Calculated properties

ScNb₂O₆ (scandium niobium oxide) (space group P2₁, no. 4), -1% uniaxial strain parallel to [100] | DFT (r2SCAN) | average volume per atom: 12 Å3/atom
PbMg₂SeTe₂ (space group P3m1, no. 156) | DFT (PBEsol) | ΔHf: -0.6 eV atom⁻¹
TiZr₃SSe₇ (space group P3m1, no. 156), +2.4% (0001) biaxial strain | rVV10 | elastic strain energy: 10.52 meV/atom | mean in-plane stress (negative in compression): 2.763 GPa
La₂V₂B₃ (lanthanum vanadium boride) (space group C2/m, no. 12) | DFT (r2SCAN) | average volume per atom: 18 Å3/atom
Mn-Ru-Ga compound MnRu₂Ga (space group R-3m, no. 166), -0.75% (10-10) biaxial strain | hybrid DFT (HSE06) | net spin moment: 0.0 μB per atom
Co₃RuNi₄Si₄ (cobalt ruthenium nickel silicide) (space group Cm, no. 8) | SevenNet-l3i5 (machine-learned potential) (remark: doubtful: it relaxed to a cell whose proportions differ from the given one's by over 8%) | average volume per atom: 11 Å3/atom
Al₂TaNbO₈ (aluminum tantalum niobium oxide) (space group Cm, no. 8), -1% (100) biaxial strain | DFT (PBEsol) | direction-averaged hole mass mh (harmonic mean): 2.823 m₀ | elastic strain energy: 2.722 meV/atom | mean in-plane stress (negative in compression): -3.472 GPa
Ir-Ni compound Ir₇Ni₂ (space group P-31m, no. 162) | MACE-MPA-0 (machine-learned potential) | incompressibility: 353 GPa
Cr₂TaNbC₄ (chromium tantalum niobium carbide) (space group P2/m, no. 10) | DFT (r2SCAN) | a-axis lattice constant: 5.168 Å | b lattice parameter: 3.117 Å | lattice constant c: 5.398 Å | theoretical density: 8.674 g cm⁻³ | average nearest-neighbor distance ⟨dNN⟩: 2.151 Å | ∠(a, c) of the conventional cell: 110.4 °
YScSb (yttrium scandium antimonide) (space group I4/mmm, no. 139) | DFT (PBEsol) | average volume per atom: 25 Å3/atom
Au3In (space group Pmmn), +2.25% biaxial strain in the (001) plane | DFT (r2SCAN) | density of states N(E) averaged over approximately EF ± 0.2 eV: 0.311 states/eV per atom | mean in-plane stress (negative in compression): 1.780 GPa
Au-Cu-Sn compound Au₂Cu₄Sn₃ (space group C2/m, no. 12) | DFT (PBEsol) | average volume per atom: 17 Å3/atom